{"formula": "Al3Fe2", "sg": "#139", "xc": "r2SCAN meta-GGA", "real part of the relative permittivity at 633 nm": 7.2, "imaginary part of the relative permittivity at 633 nm": 17}